{"compound": "GaCl3 adsorbed on hydroxylated monoclinic HfO2(-111), with 2.3 terminal OH and 2.3 bridging OH per nm²", "system": "coverage 0.76 per nm², intact", "method": "rev-vdW-DF2//r2SCAN+rVV10", "remark": "not checked against measurements; counts from the monomer, though the vapour can be largely dimers", "adsorption energy (negative if bound) [eV]": -2.28}
{"compound": "MoO2Br2 on the Si-terminated (110) surface of Mo3Si", "method": "rev-vdW-DF2", "remark": "this method missed its lab check", "adsorption energy E_ads (negative = bound) [eV]": -3.38, "formation energy referenced to solid Mo and gas-phase HBr, H2O and H2 [eV]": -4.01}
{"compound": "HCl on a Si(100)-(2×1) slab whose dimer atoms each carry one Cl", "system": "molecular adsorption, coverage 0.85 nm⁻²", "method": "CCSD(T)-corrected RPA+rSE//r2SCAN+rVV10", "remark": "not checked against measurements", "adsorption energy (negative if bound) [eV]": -0.16}
{"compound": "Mo(CO)6/β-Si3N4(0001) with 6.0 F nm⁻² and 6.0 NH nm⁻²", "system": "molecular adsorption, coverage 0.67 nm⁻²", "method": "ωB97M-V//r2SCAN+rVV10", "remark": "not checked against measurements", "adsorption energy (negative if bound) [eV]": -0.56}
{"compound": "ZnEt2 adsorbed on bare rutile TiO2(110)", "system": "molecular adsorption, coverage 0.87 nm⁻²", "method": "ωB97M-V//r2SCAN+rVV10", "remark": "not checked against measurements; depends on the slab's thickness; at best metastable, as a reacted form is lower in r2SCAN+rVV10", "adsorption energy (negative if bound) [eV]": -1.02}
{"compound": "octafluorocyclobutane adsorbed on 4H-SiC(0001), with one H on each top Si atom", "system": "molecular adsorption, coverage 1.02 nm⁻²", "method": "HSE06-D3//r2SCAN+rVV10", "remark": "not checked against measurements", "adsorption energy (negative if bound) [eV]": -0.25}
{"compound": "AlEt3 adsorbed on bare Cu2O(111)", "system": "coverage 0.81 per nm², intact", "method": "ωB97M-V//r2SCAN+rVV10", "remark": "not checked against measurements; distant slab atoms move, so it may depend on the cell's size; counts from the monomer, though the vapour can be largely dimers; the surface is metastable, as it has a lower form; at best metastable, as a reacted form is lower in r2SCAN+rVV10", "adsorption energy (negative if bound) [eV]": -3.30}
{"compound": "TMA/Ru(10-10) (clean surface)", "system": "molecular adsorption, coverage 1.09 nm⁻²", "method": "vdW-DF2", "remark": "the same calculation in r2SCAN+rVV10 missed its lab check; partly dissociated, with a bond stretched by over 18%; counts from the monomer, though the vapour can be largely dimers; at best metastable, as a reacted form is lower in r2SCAN+rVV10", "adsorption energy (negative if bound) [eV]": -1.36}